Calculated properties

BaZn2Sb2 (space group Pnma)
functional: r2SCAN+D3(BJ)
remark: doubtful: the gap is so narrow that the bands may be crossed or inverted
calculated Eg: 0.07 eV

Ga3NAs2 (space group C2221), gallium-site indium (In_Ga) (next to 2 N), site fraction 1/12
functional: DFT (LDA)
remark: doubtful: it includes the strain energy of another functional's geometry
substitution energy: 0.51 eV

Sc2Ir3Rh3B4 (space group P2/m), iridium-site platinum (Pt_Ir) (site 1 of 2), site fraction 1/6
functional: DFT (r2SCAN)
lattice constant a: 5.321 angstrom
cell parameter along the b axis: 3.093 angstrom
length of lattice vector c: 9.307 angstrom
average distance from the impurity site to the 4 nearest atoms: 2.211 angstrom
volumetric strain based on volume per atom: 0.448 %

UIrSn (space group P-62m), (10-10) surface, 18.9 Å film
functional: DFT (LDA)
electron work function: 3.50 eV

Ti10CuSb5 (space group C2), titanium-site tungsten (W_Ti) (6-fold site), site fraction 1/20
functional: DFT (LDA)
density of states within about 0.4 eV of the Fermi energy: 0.971 states/eV per atom

indium(III) antimonide (InSb) (space group P3m1), antimony-site carbon (C_Sb), site fraction 1/18
functional: hybrid DFT (HSE06)
calculated energy separation between the highest filled and lowest empty states: 0.000 eV

HfZrCr4 (space group F-43m), neutral Hf vacancy, 24-atom cell, from the pure elements
functional: r2SCAN-L
defect formation energy: 5.08 eV

CoPdNi3 (space group R3m), (11-20) facet, t_film = 5.1 Å
functional: DFT (LDA)
magnetic moment: 0.85 μB per atom

TiTaMo3 (space group Fmm2), (010) facet, t_film = 9.1 Å
functional: hybrid DFT (HSE06)
electron work function: 4.72 eV

La5AgTe8 (space group I-4), neutral antisite silver on the tellurium sublattice (Ag_Te) (site 1 of 2), 28-atom host supercell, chemical potentials taken from the elemental phases
functional: r2SCAN+SOC
remark: doubtful: it includes the strain energy of another functional's geometry
defect formation energy: 2.78 eV

Sc3SiN (space group P4/mbm), (100) facet, t_film = 12.1 Å
functional: DFT (PBEsol)
electron work function: 2.52 eV

VPd9Sn2 (space group P4/mmm), tin-site indium (In_Sn), site fraction 1/4
functional: r2SCAN+D3(BJ)-ATM
substitution energy: -0.05 eV

PdAu2Zn6 (space group C2/m), (100) facet, t_film = 4.2 Å
functional: DFT (LDA)
density of states within about 0.2 eV of the Fermi energy: 0.369 states/eV per atom

zinc-blende indium(III) nitride, indium-site nickel (Ni_In), Ni doping level: 12.5%
functional: hybrid DFT (HSE06)
calculated widest DOS gap near the Fermi level EF: 0.839 eV
calculated energy separation between the highest filled and lowest empty states: 0.839 eV
total spin magnetic moment of the cell: 3 Bohr magnetons
largest single-site spin moment (m_max): 1.939 Bohr magnetons
experiment: undoped InN (zincblende, F-43m): band gap = 0.61 eV (direct)

Co4W2SiGe3 (space group Amm2)
functional: DFT (r2SCAN)
density of states within about 0.4 eV of the Fermi energy: 0.686 states/eV per atom
Voigt–Reuss–Hill shear modulus: 52.95 GPa
E_Hill: 146.3 GPa
Poisson's ratio (Voigt–Reuss–Hill average): 0.382
polycrystalline P-wave velocity: 5.057 km/s
speed of sound (shear waves, polycrystal): 2.210 km/s

Ca2ZnNSb (space group P4/mmm), neutral vacancy on the calcium sublattice (V_Ca), 30-atom host supercell, chemical potentials taken from the elemental phases
functional: PET-MAD-S 1.6 (machine-learned potential)
defect formation energy: 3.33 eV

Cs2BiF6 (space group P-3m1), (10-10) facet, t_film = 22.4 Å
functional: r2SCAN+SOC
electron work function: 5.07 eV

Si3Ge5 (space group Amm2)
functional: DFT (LDA)
atomic volume: 22.7 A^3/atom

W2Mo3Se10, 2D sheet
functional: HISS
electron affinity (EA): 3.76 eV

Ba4Ag4ZnCoO4Se4 (space group Cmmm)
functional: SevenNet-l3i5 (machine-learned potential)
remark: doubtful: the cell and its end members may not have kept one structure
formation energy referenced to the I4/mmm phases of Ba2Ag2CoO2Se2 and Ba2Ag2ZnO2Se2: 2.158 meV per atom

Y6As3TeS2 (space group C2/m), neutral vacancy on the arsenic sublattice (V_As) (site 1 of 2), 36-atom host supercell, chemical potentials taken from the elemental phases
functional: r2SCAN+SOC
remark: doubtful: it includes the strain energy of another functional's geometry
defect formation energy: 4.28 eV

In8N4P2SbAs (space group P1)
functional: PET-MAD-S 1.6 (machine-learned potential)
Voigt–Reuss–Hill shear modulus: 29.38 GPa
E_Hill: 78.44 GPa
highest Gamma-point phonon wavenumber of the calculated cell: 516.7 1/cm
formation energy referenced to the Cm phases of In4N2PAs and In4N2PSb: 6.558 meV per atom
Poisson's ratio (Voigt–Reuss–Hill average): 0.335
empirical Vickers hardness estimate: 4.436 GPa

AgNCO (space group P21/m), silver-site palladium (Pd_Ag), site fraction 1/8
functional: hybrid DFT (HSE06)
calculated energy separation between the highest filled and lowest empty states: 2.097 eV
total spin magnetic moment of the cell: 1 Bohr magnetons
largest single-site spin moment (m_max): 0.602 Bohr magnetons

YInSe3 (space group R3m)
functional: PET-MAD-S 1.6+D3(BJ) (machine-learned potential)
C44: 12.45 GPa
Poisson's ratio (Voigt–Reuss–Hill average): 0.272